Crystal & Space group & Case & Method & Remark & Result \\
\hline
oxygen interstitial in melt-quenched amorphous InGaZnO$_{4}$ (270 K/ps) & - & at a site where it rests at charge 0 as a peroxide ion, with O bonded to Zn at 2.00 Å, In at 2.09 Å, and O bonded to In at 2.12 Å, Zn at 2.27 Å, Zn at 2.32 Å & DD-PBE0 & a learned potential made the glass; not checked against measurements, and a related check on crystals missed; a single hole may be bound too weakly; one site in one model; includes a lasting rearrangement of the glass & charge-state transition level (0/1-) under the CBM 1.73 eV; charge-state transition level (1-/2-) under the CBM 1.31 eV; charge-state transition level (0/1-) referenced to the VBM 1.51 eV; charge-state transition level (1-/2-) referenced to the VBM 1.92 eV \\
Cu$_{2}$O(100) with a bridging OH density of 5.6 nm⁻², as a model of the native oxide on Cu & - & reaction [C4H9S]* + Ru(EtCp)2 → EtCp* + [C4H9S]Ru(EtCp) (Ru(EtCp)2 = bis(ethylcyclopentadienyl)ruthenium) at a full inhibitor layer of butanethiol (bound by BuSH + OH* → C4H9S* + H2O; 5.6 per nm²), less one molecule per cell,, surface cell area 1.43 nm², p = 10 Pa & transition-state theory on optB88-vdW//r²SCAN+rVV10 & not checked against measurements; a structure isn't fully relaxed; a surface atom is drawn up, over an unknown barrier; from a constrained structure, not a true saddle; the final products' energy is unknown; with estimated vibrations & log10 of the net rate per site in s⁻¹ at 150 °C, ignoring competing reactions -50.1; log10 of the net rate per site in s⁻¹ at 250 °C, ignoring competing reactions -40.6; log10 of the net rate per site in s⁻¹ at 350 °C, ignoring competing reactions -34.1 \\
monoclinic HfO2 & P21/c & C on O's site next to interstitial Li, in its lowest form at each charge & DD-r²SCAN & the supercell may bias an open shell's anisotropy; not checked against measurements & strain derivative of the formation energy in charge state 0 under tensile biaxial strain in the (001) plane -128 meV/%; strain derivative of the defect formation energy under uniaxial tension along [100], charge state 0 -80 meV/% \\
clean GaN(0001)-2×2 with Ga adatoms & - & band of the symmetric stretch of H bonded to two Ga (mixed with the antisymmetric stretch of H bonded to two Ga; one mode per cell) at the reacting site after the step H2O(g) → OH* + H* (at an adatom and the nearest rest atom (bare Ga and bare Ga)), cell area 1.0 nm² & PBEsol & not checked against measurements; the product may have lower forms & IR band intensity per simulation cell (electric field along the surface normal) 1.0 km/mol \\
interstitial F in amorphous In-Zn oxide (In:Zn = 5:1) & - & at a site where it rests at charge -1 as a fluoride ion, with F bonded to In at 2.12 Å, In at 2.19 Å, In at 2.35 Å, Fermi level at the conduction band minimum, against ½F2 & HSE06 & a learned potential made the glass; not checked against measurements; one site in one model & energy of formation for charge state -1 -3.13 eV \\
2×1-reconstructed clean Ge(001) & - & reaction H2O(g) → OH* + H* (dissociative adsorption) at the two atoms of one dimer (bare Ge and bare Ge), 2.56 nm² surface cell & r²SCAN+rVV10 & - & d(O–Ge) at the TS (bond formed) 1.95 Å; d(H–Ge) at the TS (bond formed) 1.76 Å; R(O-H) in the transition-state geometry, bond broken 1.39 Å; lower bound on the size of the imaginary frequency along the reaction coordinate at the TS 1239 1/cm \\
one Ti atom on suspended single-layer 1H-MoSe$_{2}$ with two adjacent Se2 double vacancies, each an empty column & - & - & RPBE on r²SCAN+rVV10 geometries & the same calculation in r2SCAN+rVV10 missed its lab check & binding strength at the deepest site, measured from the isolated atom (positive if bound) 4.98 eV; penetration transition-state energy vs. free atom -4.11 eV; energy at the most stable site relative to an adatom on the pristine sheet -3.39 eV; energy relative to an adatom on the pristine sheet at the transition state for passing through -2.52 eV \\
amorphous Al$_{2}$O$_{3}$ surface with an OH density of 7.2 nm⁻² & - & SnCl4 adsorbed, surface cell area 1.11 nm², p = 10 Pa & transition-state theory on rev-vdW-DF2//r²SCAN+rVV10 & not checked against measurements; one patch of a glass that a learned potential made; the slab has a lower form & log₁₀ of the equilibrium fractional surface coverage of the undissociated molecule at 250 °C, reactions excluded -2.7 \\
ZrO2 & P42/nmc & W on Zr's site & r²SCAN with HSE06 band edges & - & maximum stable charge state, q$_{max}$ 2 e; lowest thermodynamically stable charge state -4 e \\
the aqueous cleavage of the Al-O bond of Al(OH)2(H2O)-OSi(OH)3 (a cluster model of a silicate of Al) by H2PO4⁻ & - & 3 further explicit waters, etchant at 1 mol/L, a path on which the metal first binds the new group & ωB97M-V/SMD//B3LYP-D4 & this method missed its lab check; the metal has fewer neighbors than in many solids, so may react far more easily than its film; the metal may hold too few waters; ωB97M-V's barriers on metals are below measured ones; forms with a further bridge, which can be much lower, were left out & gas-phase ΔE$_{el}$ part of the activation Gibbs energy at 25 °C 80.0 kJ/mol; solvation contribution to the Gibbs free energy of activation (implicit solvent, 25 °C) -39.0 kJ/mol; ΔZPE‡ at 25 °C 0.0 kJ/mol; thermal contribution to the activation enthalpy (excluding zero-point energy) at 25 °C -2.0 kJ/mol; −TΔS contribution to ΔG‡ at 25 °C 4.2 kJ/mol \\
gaseous NbMe2⁺ & - & triplet, cation of: dimethylniobium & ωB97X-D3(BJ) & - & zero-point vibrational energy (ZPVE) 1.838 eV \\
the aqueous conversion of [Zr(C4H3O6)(OH)(H2O)3] (pentagonal bipyramidal, singlet, ligand bound by 1 alcohol O and 2 carboxyl O, protonated at alcohol O) to [Zr(C4H4O6)(OH)2(H2O)] (octahedral, singlet, ligand bound by 1 alcohol OH and 2 carboxyl O, protonated at alcohol O and coordinated alcohol O) & - & balanced by liquid water; ligand, in any protonation state: L-tartrate & r²SCAN-D4/SMD//B3LYP-D4 with no outer waters & not checked against measurements & ΔG° at 25 °C 6.4 kJ/mol \\
CH$_{3}$ on the bare copper (111) surface & - & 1.14 intact molecules per nm² & r²SCAN+rVV10 & - & E$_{def}$(surface) 0.04 eV; adsorbate distortion energy 0.49 eV; interaction energy of the strained adsorbate and surface in the distortion/interaction analysis -2.21 eV; non-local dispersion part of the adsorption energy -0.18 eV; ΔE$_{ZPE}$ on adsorption 0.11 eV; highest normal-mode wavenumber of the adsorbate in the harmonic approximation 2991 1/cm \\
one bromine atom incorporated on the molybdenum sublattice of tetragonal MoSi$_{2}$ at 5.0 Å below the silicon-terminated (112) face & - & - & r²SCAN+rVV10 on rescaled rev-vdW-DF2 geometries & the same calculation in rev-vdW-DF2 missed its lab check on pure metals; metastable, as a structure with a displaced host atom lies lower & ΔE for host + HBr(g) → host with Br replacing one Mo + ½ H$_{2}$(g) + Mo(s) 8.07 eV \\
wet-chemical oxidation of the Ge-Ge bond in a GeHF$_{2}$-GeH$_{3}$ cluster representing germanium by aqueous PAA (peracetic acid) & - & stepwise oxidative pathway, 1 M etchant, 3 added explicit waters & ωB97M-V/C-PCM//B3LYP-D4 & this method missed its lab check; in ωB97M-V/SMD it lies below a neighboring minimum, so is no barrier from that side & Gibbs free energy difference ΔG at 25 °C of transition state 1 (Ge-O formation accompanied by H transfer) with respect to the sum of the isolated reactants 39.2 kJ/mol \\
EtI adsorbed on α-cristobalite SiO2(101) with 4.9 single silanols per nm² & - & 0.61 intact molecules per nm² & r²SCAN+rVV10 & - & E$_{def}$(surface) 0.07 eV; adsorbate distortion energy 0.00 eV; interaction energy of the strained adsorbate and surface in the distortion/interaction analysis -0.58 eV; non-local dispersion part of the adsorption energy -0.25 eV \\
near-interface oxygen vacancy in a-HfO$_{2}$/a-Al$_{2}$O$_{3}$ & - & at a depth of 5.2 Å in amorphous HfO$_{2}$ from interface 2, 4-fold coordinated by Hf & TASK & one site in one model; the same calculation in HSE06 missed its lab check & effective correlation energy U (negative for negative-U behavior), charge state 0 1.05 eV; effective correlation energy U (negative for negative-U behavior), charge state -1 0.49 eV \\
(2×1) Si(100) with Cl on every dimer atom, one each & - & etch step (*Si)2(*SiCl)Si• + F2(g) → (*Si)2(*SiCl)SiF + F(g) (the dangling bond taking F from F2), 1.18 nm² surface cell & HSE06-D3(BJ)//r²SCAN+rVV10 & not checked against measurements; its electronic state is in doubt; other bonds change too & reaction energy from the separated reactants to the adsorbed products, before desorption -7.41 eV; reaction energy of the product desorption step 3.32 eV \\
β-Si$_{3}$N$_{4}$(0001) with NH$_{2}$ and NH coverages of 6.0 and 6.0 nm⁻² & - & band of the antisymmetric N-H stretch of hydrogen-bonded NH2 bonded to Si (one mode per cell) at the reacting site before the step N-MoF5* + N2H4 → N-MoF4(NHNH2)* + HF (earlier: MoF6 binds at N-H and loses F as HF; one surface proton had also moved), cell area 1.5 nm² & rev-vdW-DF2 & - & mean length of the bonds involved in the stretch 1.022 Å \\
CH$_{2}$CH$_{2}$OH(ads) on Mo(110) & - & - & rev-vdW-DF2 & this method missed its lab check & formation energy relative to CH$_{4}$(g), H$_{2}$O(g) and H$_{2}$(g) 0.90 eV \\
AlH_ads → Al_ads + H_ads on the (110) surface of tungsten & - & - & RPBE//rev-vdW-DF2 & - & reaction barrier measured from the adsorbed reactant 0.04 eV \\
w-AlN & - & cerium atom occupying an aluminum lattice site (CeAl) & r2SCAN & - & cerium Bader net charge at a total defect charge of +1 2.04 e; cerium Bader net charge at a total defect charge of 0 1.77 e; cerium Bader net charge at a total defect charge of -1 1.43 e \\
layered hexagonal (held flat) Al0.75Sc0.25N with Ga on 8.33% of the cation sites & - & clamped to the wurtzite phase's (0001) plane at -1% biaxial strain, one quasi-random Al32Sc12Ga4N48 cell & r²SCAN+rVV10 & - & cell volume divided by the number of cation sites 20.13 Å^3; c-to-a ratio 1.430; mean in-plane stress (tensile positive) -34.7 GPa \\
one adsorbed Rh atom at an A-type step (square microfacet) of Rh(111) with an alternating Rh–Mn step edge & - & - & r²SCAN+rVV10 & this method missed its lab check on metal adatoms; the adatom is metastable, as it's lower once it enters or rearranges the surface; the added element's arrangement is assumed & adatom binding energy at the foot of the step, relative to the free atom (negative if bound) -5.395 eV \\